silver oxide (Ag$_{3}$O) (P-31m) was studied in r²SCAN+D4, where its density of states within about 0.4 eV of the Fermi energy equals 0.169 states/eV per atom. The (11-20) surface of TiAuAl (P63/mmc) (8.8 Å film) was studied in HSE06, where its calculated energy gap equals 0.0 eV. Within HSE06+D3(BJ), a neutral Te interstitial in Hf5Se7Te3 (Cm) (30-atom cell) is found to have a calculated widest gap in the density of states around E$_{F}$ of 0.458 eV and a calculated highest occupied to lowest unoccupied eigenvalue gap of 0.458 eV. Within HSEsol, the (110) surface of Mn2Ni4Zn3 (C2/m) (9.9 Å film) (remark: doubtful: it includes the strain energy of another functional's geometry) is found to have a γ$_{surf}$ of 1.8 J m-2.